{"formula": "V_O–H complex near the m-HfO₂(001)/a-SiO₂ interface", "case": "defect depth 1.5 Å from interface 1, host m-HfO₂", "xc": "hybrid DFT (HSE06)", "remark": "one site in one model; the defect moves or rebonds away from this site; the passivant doesn't stay bonded at the defect; its depth differs with its charge; not checked against measurements", "binding energy of H relative to a free H atom (positive if bound), charge state +2 before and after binding [eV]": 1.12, "binding energy (positive if bound) relative to a free H atom (Fermi level at the VBM of monoclinic HfO2) [eV]": 5.05, "binding energy (positive if bound) relative to a free H atom (Fermi level at mid-gap of monoclinic HfO2) [eV]": 2.20}